[r2SCAN+rVV10] P63/mmc TiSe(10-10) on P63/mmc LiO(10-12) (remark: this method failed a lab check: work of separation): work of separation = 3.80 J/m²
[r2SCAN+rVV10] fcc Al(110)/tetragonal Ir3Si(110): work of separation = 5.61 J/m², shortest distance across = 2.34 Å, contact potential = -1.18 eV
[r2SCAN+rVV10] NiAl(110) on Nb2C(0001) (anti-CdI2 structure): work of separation = 4.29 J/m², work of adhesion (at most twice the metal's surface energy) = 4.00 J/m², contact angle = 0 degrees, spacing = 2.19 Å
[r2SCAN+rVV10] cubic MgSe(100)/cubic PbTiO3(100): work of separation = 0.945 J/m², shortest distance across = 2.24 Å, interface dipole = 0.585 eV
[r2SCAN+rVV10] I41/amd YSi2(001) on R-3m RbTmO2(0001) (remark: this method failed a lab check: work of separation): work of separation = 0.380 J/m²
[r2SCAN+rVV10] V(110)/MgF2(100) (remark: this method failed a lab check: a work of adhesion's change between two substrates): work of separation = 0.840 J/m², work of adhesion (at most twice the metal's surface energy) = 0.844 J/m², contact angle = 135 degrees
[r2SCAN+rVV10] P4/nmm LaCuOSe(100) on P63/mmc MoSe2(0001): work of separation = 0.445 J/m², shortest distance across = 3.27 Å, interface dipole = -0.411 eV
[r2SCAN+rVV10] tetragonal Sn(110)/orthorhombic Fe3Al2Si4(001), coincidence cell 2: work of separation = 2.47 J/m², shortest distance across = 2.52 Å, contact potential = 0.477 eV